Computed values

Task: estimate the DFT-PBEsol result for Se substituting for N (site 2 of 2) in β-Sn3N4 (P63/m) (1 in 16).
Answer: calculated E_LUMO − E_HOMO 0.000 eV

Task: estimate the r2SCAN+D3(BJ) result for a phosphorus-for-sulfur substitution (site 4 of 7) in Mo2W2S7Se (P3m1) (4.76% P).
Answer: calculated E_LUMO − E_HOMO 0.000 eV

Task: estimate the revTPSS result for an aluminum-for-silicon substitution in stannite HgCu2SiTe4 (I-42m) (1 in 4).
Answer: calculated E_LUMO − E_HOMO 0.000 eV

Task: estimate the DFT (LDA) result for a neutral native cadmium interstitial in zinc blende cadmium(II) selenide (F-43m) (32-atom cell).
Answer: calculated E_LUMO − E_HOMO 0.701 eV

Task: estimate the PBE+D3(BJ) result for a neutral Sn-on-C antisite (site 1 of 3) in SnC (P63mc) (48-atom cell).
Answer: calculated E_LUMO − E_HOMO 0.022 eV

Task: estimate the DFT-PBEsol result for S substituting for P (site 3 of 4) in In5P4As (Cm) (1 in 12).
Answer: calculated E_LUMO − E_HOMO 0.000 eV

Task: estimate the DFT (LDA) result for a nitrogen-for-oxygen substitution (4-fold site) in Cu3InO2 (P2) (12.5% N).
Answer: calculated E_LUMO − E_HOMO 0.000 eV

Task: estimate the DFT-PBE result for an indium-for-zinc substitution (site 1 of 4) in Zn4MnSe5 (Cm) (1 in 12) (remark: doubtful: the moment doesn't fit the electron count, so bands are partly filled on this k-mesh).
Answer: calculated E_LUMO − E_HOMO 0.000 eV

Task: estimate the DFT-PBEsol result for neutral interstitial hydrogen in Zn3Hg3SeTe5 (P3m1) (36-atom cell).
Answer: calculated E_LUMO − E_HOMO 0.000 eV

Q: What does mBJ give for a phosphorus-for-germanium substitution (next to 4 Si) in ordered Sn0.2Si0.3Ge0.5 (Imm2) (20% P)?
A: The calculated E_LUMO − E_HOMO is 0.000 eV.

Q: What does DFT (r2SCAN) give for a nitrogen-for-silicon substitution in hexagonal tungsten silicide (16.7% N)?
A: The calculated E_LUMO − E_HOMO is 0.000 eV.

Task: estimate the MS2 result for an arsenic-for-silicon substitution (site 2 of 2) in Ge5Si (P3m1) (1 in 6).
Answer: calculated E_LUMO − E_HOMO 0.000 eV

Q: What does revPBE give for Bi substituting for Te in ZnHgSTe (R3m) (1 in 7)?
A: The calculated E_LUMO − E_HOMO is 0.000 eV.

Q: What does DFT-PBEsol give for FeAgRb4F8 (C2/m) (remark: not the ground state; doubtful: the moment doesn't fit the electron count, so bands are partly filled on this k-mesh)?
A: The calculated E_LUMO − E_HOMO is 0.000 eV and the calculated maximum bandgap in the neighbourhood of the Fermi energy is 0.680 eV.

Task: estimate the HSE06@PBE result for a neutral platinum vacancy defect in cesium hexachloroplatinate(IV) (Fm-3m) (36-atom cell).
Answer: calculated E_LUMO − E_HOMO 1.888 eV

Task: estimate the DFT-PBE result for a lead-for-indium substitution (site 1 of 5) in ordered In0.625Al0.375N (P3m1) (1 in 15).
Answer: calculated E_LUMO − E_HOMO 0.000 eV